Simulation summary

the reaction CH2CHC(O)CCHC* + O* → CHCHC(O)CCHC* + OH* on Mo(110)
functional: optB88-vdW//rev-vdW-DF2
remark: not checked against measurements
ΔE_rxn (species adsorbed separately): 0.64 eV

*AlHF2 → *AlHF + *F over Ir(111)
functional: rev-vdW-DF2
remark: this method puts whole depositions too far uphill; a bond is so stretched that an adsorbate may be little more than its pieces
ΔE_rxn (species adsorbed separately): 1.12 eV

the reaction Ta(CH3NCH2)* → Ta* + CH3NCH2* on N-terminated ε-TaN(10-11)
functional: optB88-vdW//rev-vdW-DF2
remark: this method puts whole depositions too far uphill
ΔE_rxn (species adsorbed separately): 0.29 eV

the reaction Ru(acac)* + H* → Ru* + Hacac* on Ru(0001), Hacac: acetylacetone (enol), acac: acetylacetonate
functional: optB88-vdW//rev-vdW-DF2
remark: this method puts whole depositions too far uphill
ΔE_rxn (species adsorbed separately): 0.48 eV

Cu(111) at a terrace loading of 1.1 H/nm², etch step *Cu + *H → CuH(g) (the Cu is an adatom, and takes H from the terrace), periodic surface cell, 0.88 nm² in area
functional: r²SCAN+rVV10
remark: not checked against measurements
E_rxn to the isolated products: 2.85 eV

OH-terminated amorphous HfO2 (6.7 OH nm⁻²), reaction OH* + Hthd → thd* + H2O (Hthd = 2,2,6,6-tetramethyl-3,5-heptanedione (enol)), 2.39 nm² of surface per supercell
functional: r²SCAN+rVV10
remark: not checked against measurements; one patch of a glass that a learned potential made; other bonds change too
reaction energy between isolated reactants and isolated products: -0.58 eV
desorption energy of the gaseous by-product: 0.92 eV

decomposition of chemisorbed or physisorbed AlF2I to surface-bound AlFI and F on Al/Co-terminated CoAl(110)
functional: r²SCAN+rVV10//rev-vdW-DF2
remark: this method puts whole depositions too far uphill; a pose with a barely broken bond is lower; a bond is so stretched that an adsorbate may be little more than its pieces; the slab's lower magnetic state isn't used
ΔE_rxn (species adsorbed separately): -0.61 eV

COH* dissociation into OH* and C* on the Si-terminated CoSi2(111) surface
functional: r²SCAN+rVV10//rev-vdW-DF2
remark: not checked against measurements; the surface itself rearranges
ΔE_rxn (species adsorbed separately): -0.15 eV

amorphous Al2O3 with 7.2 OH per nm², reaction O-[C4H12NSi]* + AlMe3 → O-AlMe2* + [C4H12NSi]Me (AlMe3 = trimethylaluminium) at a full inhibitor layer of bis(dimethylamino)dimethylsilane (bound by SiMe2(NMe2)2 + H* → SiC4H12N* + C2H7N; 1.8 per nm²), less one molecule per cell,, 1.11 nm² cell
functional: rev-vdW-DF2//r²SCAN+rVV10
remark: not checked against measurements; one patch of a glass that a learned potential made; other bonds change too; the slab has a lower form
reaction energy from the separated reactants to the adsorbed products: -1.61 eV
reaction energy between isolated reactants and isolated products: -0.70 eV

decomposition of chemisorbed or physisorbed Ti(NH2)F to surface-bound Ti(NH)F and H on N/Ti-terminated TiN(100)
functional: rev-vdW-DF2
remark: this method puts whole depositions too far uphill
ΔE_rxn (species adsorbed separately): 0.72 eV

OH-terminated amorphous Ta2O5 (4.7 OH nm⁻²), reaction [C2H5O]* + MoCl5 → Cl* + [C2H5O]MoCl4 at a full inhibitor layer of ethanol (bound by EtOH + OH* → C2H5O* + H2O; 4.7 per nm²), 1.27 nm² of surface per supercell
functional: HSE06-D3(BJ)//r²SCAN+rVV10
remark: not checked against measurements; in the adsorbed product the ligand only bridges to the surface; one patch of a glass that a learned potential made; the slab has a lower form
reaction energy from the separated reactants to the adsorbed products: -1.26 eV

CH3NCH2(ads) → CH2NCH2(ads) + H(ads) on tetragonal MoSi2(110) (Mo/Si termination)
functional: rev-vdW-DF2
remark: not checked against measurements
ΔE_rxn (species adsorbed separately): 0.48 eV